DFT results

A Ga atom (bonded to 5 O; 3.50 Å from the defect) at interstitial H (charge -1; as H on metal; nearest metals Ga at 1.6 Å, In at 1.9 Å, Ga at 2.9 Å, In at 3.3 Å and Ga at 3.4 Å) in a-In–Ga–Zn–O with cation ratio In:Ga:Zn = 2:3:1 was studied in r2SCAN meta-GGA (remark: such values missed their lab check; a learned potential made the glass; usually not the lowest form at this charge; includes a lasting rearrangement of the glass), where its ⁷¹Ga quadrupolar coupling constant C_Q equals -30.5 MHz and its EFG tensor asymmetry equals 0.45.
Within optB88-vdW on rev-vdW-DF2 geometries, an ordered monolayer of the silanetriol C12H25F3O3Si (O-H* + R-Si(OH)3 → O-Si(OH)2R* + H2O, R = 12,12,12-trifluorododecyl) on β-Si3N4(0001) surface with 6.0 OH/nm² and 6.0 NH/nm² (2 molecules/nm², 1 per cell) (remark: this kind of calculation missed its lab check; such changes were mostly too negative; the silanes aren't cross-linked) is found to have a work function change upon coating (vacuum level shift, no band bending) of -0.28 eV.
Within r2SCAN+rVV10, the added Mo atom (originally bonded to 4 Mo) carrying 4 CO on Mo(110) with an adatom (1.75 nm² cell) (remark: a state may be metastable) is found to have a length of the shortest bond between Mo and a surface atom of 2.71 angstrom and a remaining back-bond count of the Mo atom to the surface of 3.
SiGe (F-43m) with Cd on 6.25% of the Si sites (1.5×10²¹ cm⁻³) (ordered alloy, periodic array of neutral dopants, at the undoped r2SCAN lattice, no spin-orbit coupling) was studied in TASK on r2SCAN geometries (remark: not checked against measurements), where its undoped-host L-valley offset EL − Ec equals 0.541 eV.
Within r2SCAN+rVV10, the band of the C-H stretch of CH3 bonded to N (2 modes per cell) at the reacting site after the step SiMe3(NMe2) → SiMe3* + NMe2* on clean Cu(100) (1.0 nm² surface cell) (remark: the product may have lower forms) is found to have a ⟨d⟩ of the stretching bonds of 1.101 angstrom and a k∥ (Cartesian, interatomic, along the bond) of 27.2 eV/Å².
the gas-phase dissociative electron attachment e⁻ + PMe2(tBu) → PMe2⁻ + tBu was studied in PBE0-D3(BJ)//ωB97X-D3(BJ) (remark: not checked against measurements), where its thermochemical reaction threshold ΔE(0 K) equals 2.13 eV.
A Hf atom (bonded to 4 N, and to O of the surface) of intact adsorbed Hf(NEt2)4 on F/a-SiO2 at 4.1 F atoms nm⁻² (coverage = 0.69/nm2) was studied in HSE06 ΔSCF on r2SCAN+rVV10 geometries (remark: its lab check passed, but had no case like this; one small patch, and a learned potential made the glass; the surface is metastable, as it has a lower form; its calibration, in a metal, may not carry over; less sure for a transition metal in a compound), where its Hf 4f7/2 core-level binding energy (CLBE, from the surface's pre-adsorption vacuum level, aligned to one measured peak) equals 21.19 eV.
Within transition-state theory on RPBE with r2SCAN+rVV10's prefactor, a single Au adatom on Ru(0001) under 1.5% of biaxial tension (remark: not checked against measurements; only a scale, as the barrier is under 3 kT) is found to have a Γ_hop per path in the easiest direction at 100 °C of 5.8e+10 s⁻¹, a Γ_hop per path in the easiest direction at 250 °C of 1.3e+11 s⁻¹ and a Γ_hop per path in the easiest direction at 400 °C of 2.1e+11 s⁻¹.
Within r2SCAN meta-GGA, an O atom (bonded to 1 In, 1 Ga and 1 Zn; 2.80 Å from the defect) at an O vacancy with one H 4.0 Å away (charge -1; as H on metal; the missing O was bonded to 1 In, 1 Ga and 1 Zn; the metals nearest to the vacant site are Ga at 1.4 Å, In at 1.7 Å, Zn at 2.2 Å, Zn at 3.3 Å and In at 3.5 Å) in non-crystalline InGaZnO4 (remark: such values missed their lab check; a learned potential made the glass; metals trap two of the electrons, and in HSE06 such forms are almost never as stable as charge +1) is found to have a ¹⁷O quadrupole coupling C_Q (eQV_zz/h) of 4.83 MHz and an EFG tensor asymmetry of 0.72.
Interstitial hydrogen paired with zinc on the aluminum site in wurtzite AlN (charge +1, spin 1/2, about Cs symmetry, nucleus: N with 4 Al at 1.89 to 1.91 Å, 2.98 Å from the atom with the most spin, mean of 2 alike) was studied in HSE06 hybrid DFT, where its ¹⁴N Fermi contact hyperfine constant equals 1.68 MHz, its dipolar hyperfine coupling T of ¹⁴N (A∥ = A_iso + 2T) equals 2.70 MHz, its e²Qq/h (¹⁴N) equals 0.36 MHz, its asymmetry parameter of the electric-field-gradient (EFG) tensor equals 0.21, its Voronoi atomic spin population ρ equals 0.047 electrons and its s contribution to the site's PAW-sphere spin magnetisation equals 0.002 electrons.
Within one-shot HSE06 on r2SCAN+rVV10 orbitals and geometries, a free-standing (210) film of 3 cation layers cut from antipolar orthorhombic (Pbca) HfO2 (indexed on a 10.0 × 5.2 × 5.0 Å cell, bare) (remark: not checked against measurements; it may have no barrier to the lower form; only metastable; the k-mesh can miss a band edge) is found to have an electron affinity from the bulk band edge for the surface with the higher vacuum level of 0.97 eV.
Within PBEsol (partly with r2SCAN force constants) + T-matrix and Boltzmann transport, arsenic on the oxygen site in α-Ga2O3 (R-3c) (q = +5, As relaxed into a vacancy–As_i-like complex, phonon–electron scattering omitted, n_def = 1 × 10^20 cm^-3, directional avg.) (remark: the same calculation in r2SCAN missed its lab check on dopants that give free carriers; the defect's scattering is probably a little low) is found to have a lattice thermal conductivity reduction at 300 K of 45 % and a thermal resistivity increment ΔW (300 K) of 53 m K/kW.
Within r2SCAN+rVV10, an isolated Ag adatom at a close-packed step edge of Au(100) (remark: this method missed its lab check on metal adatoms) is found to have an E_ads at the step foot (vs. free atom, negative = bound) of -3.152 eV.
Within RPBE//rev-vdW-DF2, the HCOOH* → COOH* + H* step on an Ir(111) slab with 2.5 Me-amd per nm² already adsorbed (1.61 nm² cell, Me-amd: N,N'-dimethylacetamidinate) (remark: it binds differently on the clean surface; the clean surface's cell may differ in width) is found to have a transition-state destabilisation relative to the clean surface, both energies referenced to the gas (positive = less stable) of -0.13 eV.
An ordered monolayer of the carboxylic acid C13H23F3O2 (R-COOH → RCOO* + ½ H2, R = 12,12,12-trifluorododecyl) on clean Co(0001) (3.81 molecules/nm², 1 per cell) was studied in rev-vdW-DF2, where its number of gauche defects in the tails equals 0 per cell, its mean number of surface anchoring bonds equals 2 per molecule and its mean molecule–substrate oxygen–cobalt bond distance equals 1.97 angstrom.
solid Fe(C10H16N)2 (C10H16N has SMILES CC(C)(C)NCc1ccc[cH-]1) (molecular crystal, space group P21, 2 formula units per primitive cell) was studied in r2SCAN+rVV10//rev-vdW-DF2 (remark: the same calculation in rev-vdW-DF2 missed its lab check on differences between like compounds), where its electronic sublimation energy (no vibrational corrections) equals 142.0 kJ/mol and its estimated sublimation enthalpy ΔH_sub at 298 K (static ΔE_sub − 2RT) equals 137.1 kJ/mol.
An O atom (neighbours Ga at 1.81 Å (which has 4 O), Ga at 1.84 Å (5 O), Zn at 2.06 Å (4 O)) in amorphous gallium zinc oxide with an atomic Ga:Zn ratio of 2:1 (melt-quench model no. 8, without defects, 1 eV smearing, energy calibration from the experimental ZnO peak position) was studied in r2SCAN with a full core hole (remark: such values missed their lab check; a learned potential made the glass), where its rising-edge energy at 0.25 Mb in the O K-edge absorption spectrum equals 532.67 eV, its centroid energy of the O K-edge absorption spectrum between 528 and 548 eV equals 538.74 eV, its O K-edge XANES peak energy (peak 1 of 2) equals 535.3 eV and its O K-edge absorption peak energy (2nd of 2 peaks) equals 536.7 eV.
(310) cleavage of Si (Fd-3m) (stepped cut, 10.18 Å × 10.18 Å cell with a cell angle of 115°) was studied in HSE06 on r2SCAN geometries (remark: not checked against measurements), where its work of cleavage into two relaxed surfaces with the energetically most favourable structure found at the r2SCAN level equals 3.31 J m⁻².
Within PBEsol ΔSCF on r2SCAN geometries, Rh on Ti's site in rutile TiO2 (P42/mnm) (charge -1, atom: O with 2 Ti at 1.92 Å and 1 Rh at 2.00 Å, 2.0 Å from the defect) (remark: such values missed their lab check) is found to have an O 1s core-level binding energy shift from the defect-free crystal of 0.29 eV.
the reaction HCHO* → CH2* + O* on Rh(111) precovered with 1.9 (EtCp) per nm² (1.57 nm² cell) was studied in harmonic transition-state theory on r2SCAN+rVV10//rev-vdW-DF2 (remark: the same calculation in rev-vdW-DF2 missed its lab check on clean surfaces' barriers; any barrier to entering the layer is left out; the slab's lower magnetic state isn't used), where its log10 γ (reaction probability per gas-phase collision with the surface, no blocking by the layer, 300 °C) equals -2.9.
A Ga atom (with a share of the trapped electrons; neighbours O at 1.87, 1.99 and 2.01 Å; nearest metal Ga at 2.53 Å; 1.18 Å from the defect) at an O vacancy with one H 2.0 Å away (charge -1; as H on metal; the missing O was bonded to 3 Ga; the metals nearest to the vacant site are Ga at 1.2 Å, Ga at 1.5 Å, Ga at 2.9 Å, Ga at 3.3 Å and Ga at 3.5 Å) in amorphous Ga-Zn oxide (Ga:Zn = 5:1) was studied in HSE06 on r2SCAN geometries (remark: such values missed their lab check; a learned potential made the glass; metals trap two of the electrons; includes a lasting rearrangement of the glass), where its ⁷¹Ga quadrupolar coupling constant C_Q equals 30.3 MHz and its EFG tensor asymmetry equals 0.79.
a 6-layer stack of WSe2 in AbA CaC AbA CaC AbA BcB stacking (registry given bottom first, anions in caps) was studied in HSE06 on r2SCAN+rVV10 geometries (remark: not checked against measurements), where its computed electronic band gap equals 1.61 eV.
Cl at the Σ11 (113)[1-10] symmetric tilt grain boundary in bcc W (interstitial, 3.0 solute atoms per nm²) was studied in PBEsol with spin–orbit coupling + Landauer transport (remark: the same calculation in r2SCAN missed its lab check on pure metals' clean boundaries; the solute changed the boundary's structure; the functionals differ widely on the added resistance; may not be converged), where its excess specific resistance relative to the clean boundary equals 0.38 fΩ m², its specific resistance equals 1.91 fΩ m², its mean reflection coefficient for electrons equals 60.4 % and its Landauer conductance per unit area equals 0.3165 ×10¹⁵ S/m².
A vacancy of C next to a vacancy of Si in 4H-SiC (P63mc) (in its lowest form at each charge) was studied in r2SCAN meta-GGA (remark: not checked against measurements), where its charge-state -1 relaxation volume, Fermi level pinned to the valence band edge equals -0.3 Å3, its defect relaxation volume in charge state -1 at EF = E_CBM equals -0.7 Å3, its strain derivative of the defect formation energy, dE_f/dε, for biaxial tension in the (001) plane, q = -1, EF at the VBM equals 83 meV/%, its lowest slope of formation energy vs. tensile strain among defect orientations, uniaxial stress along [100], charge -1, Fermi level at the valence band maximum equals -15 meV/% and its formation energy change per unit tensile strain under [100] uniaxial stress, highest value over orientations, q = -1, EF at the valence band maximum equals 58 meV/%.
A Zn atom (bonded to 4 O; 2.78 Å from the defect) at interstitial H (charge -1; as a hydroxyl; nearest metals Zn at 2.5 Å, Zn at 2.7 Å, Zn at 2.8 Å, Zn at 2.8 Å and Ga at 3.0 Å) in a-In–Ga–Zn–O with cation ratio In:Ga:Zn = 1:1:4 was studied in HSE06 on r2SCAN geometries (remark: such values missed their lab check; a learned potential made the glass; metals trap two of the electrons, and in HSE06 such forms are almost never as stable as charge +1; the sign means little, as η is near 1), where its ⁶⁷Zn NQCC (C_Q) equals -21.0 MHz.
the aqueous cleavage of the In-O bond of In(OH)2(H2O)-OIn(OH)2(H2O) (a cluster model of In2O3) by F⁻ (3 further explicit waters, etchant at 1 mol/L, a path on which the metal first binds the new group) was studied in PBE0-D3(BJ)/SMD//B3LYP-D4 (remark: this method missed its lab check; includes the metal's uptake of water; the metal may hold too few waters; forms with a further bridge, which can be much lower, were left out), where its complexation free energy at 25 °C (reactant complex minus separated reactants) equals -24.1 kJ/mol, its ΔG_TS1 relative to the sum of the isolated reactants (In–F bond making, T = 25 °C) equals 2.8 kJ/mol, its free energy at 25 °C of the intermediate with the bond unbroken and a new non-aqua ligand on the metal centre, relative to the isolated reactants equals -29.3 kJ/mol, its ΔG‡(TS2) with respect to the separated reactants for In–O bond scission at 25 °C equals 2.7 kJ/mol and its G(product complex) − G(separated reactants) at 25 °C equals -3.7 kJ/mol.
an O vacancy with added N near the interface of HfO2/SiO2 on Si0.75Ge0.25(001) strained to Si (within the amorphous SiO2 network, 0.1 Å beyond interface 1, where the upper (001) surface of Si0.75Ge0.25 joins it) was studied in HISS (remark: one site in one model; one charge is only metastable; the same calculation in HSE06 missed its lab check), where its +1/0 CTL relative to the Si0.75Ge0.25 VBM equals -0.32 eV.
Within r2SCAN meta-GGA, AlAs (F-43m) with a substitutional germanium concentration of 1.4×10²¹ cm⁻³ (6.25% of the arsenic sublattice) (neutral dopants on a regular lattice, r2SCAN cell of the dopant-free crystal, SOC off) (remark: the same calculation in HSE06 missed its lab check; the mass is rough, as the band is strongly mixed) is found to have a m*h,opt of 0.556 m0 and an unscreened plasma frequency of 1.84 eV.
TaH3Cp2 adsorbed on N-terminated ε-TaN(10-11) was studied in rev-vdW-DF2 (remark: an adsorbate's ring lies on the surface, and has nearly left its metal), where its longest Ta-H bond length in the adsorbate equals 2.22 angstrom.
Within r2SCAN+rVV10, polar orthorhombic ZrO2 (space group 29) with cation-site Tb at 6.25% and compensating O vacancies on 1.56% of the O sublattice (zero stress, one Zr30Tb2O63 SQS supercell, coherent switching path through the t-phase) is found to have a mean anion–cation relative displacement of 0.524 angstrom and a Z* of an anion averaged over its travel of -1.99 e.
Within LAK ΔSCF on r2SCAN geometries, an O atom (neighbours Ga at 1.80 Å (which has 4 O), Zn at 1.91 Å (5 O), Zn at 1.92 Å (4 O)) in a-In–Ga–Zn–O with cation ratio In:Ga:Zn = 3:2:1 (defect-free, melt-quenched sample 5) (remark: not checked against measurements; a learned potential made the glass) is found to have an O 1s core-level binding energy shift relative to the O average in the defect-free film of 0.05 eV.
Within PBEsol on HSE06 geometries, Ge on C's site next to S on C's site in C (Fd-3m) (charge -1, spin 1/2, about Cs symmetry, nucleus: C with 3 C at 1.50 Å and 1 S at 1.97 Å, with the most spin) is found to have an A_iso(¹³C) of 154 MHz, a dipolar ¹³C hyperfine coupling constant T (A∥ = a_iso + 2T) of 30.1 MHz and a Voronoi atomic spin population ρ of 0.261 electrons.